Computed values

tetragonal barium tellurate (BaTeO4) (space group I4_1/a); r2SCAN; calculated density: 5.34 g/cm³; decomposition energy ΔEd (compound minus competing phases): 56 meV per atom; cohesive energy Ec: 4.50 eV atom⁻¹